Calculated properties

## cubic Bi2Co2O7 (space group No. 227)
r2SCAN+U results
wavelength of the reflectance dip: 520 nm
dip reflectance: 19 %

## hexagonal Mg2Cu3Al (space group No. 194)
r²SCAN results
wavelength of the reflectance dip: 660 nm
dip reflectance: 64 %

## monoclinic Sr2PtGeN (space group No. 11)
r²SCAN results
wavelength of the reflectance dip: 440 nm
dip reflectance: 28 %

## tetragonal CaIrPN (space group No. 129)
r²SCAN results
wavelength of the reflectance dip: 440 nm
dip reflectance: 23 %